Computed values

[DFT (r2SCAN)] amorphous Al48Zr35Hf17 oxide (remark: a learned potential made the glass): static dielectric constant = 15.9
[DFT (r2SCAN)] amorphous As0.05Sb0.31Se0.1S0.54 (remark: a learned potential made the glass): static dielectric constant = 20.6
[DFT (r2SCAN)] amorphous Ga0.83Zr0.17O1.58 (remark: a learned potential made the glass): static dielectric constant = 13.8
[DFT (r2SCAN)] amorphous Si79Al21 oxide (remark: a learned potential made the glass): static dielectric constant = 4.25
[DFT (r2SCAN)] amorphous Ga0.52Zn0.48O1.26 (remark: a learned potential made the glass): static dielectric constant = 11.9
[DFT (r2SCAN)] amorphous Ti0.13Te0.87O2 (remark: a learned potential made the glass): static dielectric constant = 26.9
[DFT (r2SCAN)] amorphous Zn0.62Ga0.26In0.12O1.19 (remark: a learned potential made the glass): static dielectric constant = 13.0
[DFT (r2SCAN)] amorphous Hf0.49Si0.3Nb0.16Ta0.05O2.105 (remark: a learned potential made the glass): static dielectric constant = 14.2